First-principles data

formula, symmetry, system, method, remark, binding energy to the dislocation in charge state 0 (positive = attractive) [eV]
silicon, Fd-3m, "nickel interstitial at the extrinsic Frank partial, Burgers vector 1/3⟨111⟩, line along ⟨110⟩, fault plane (111), core structure: 5/7 ring, with every atom fourfold, one defect per 15.4 Å of line", dielectric-dependent r2SCAN hybrid on r2SCAN geometries, the same calculation in r2SCAN missed its lab check, 0.76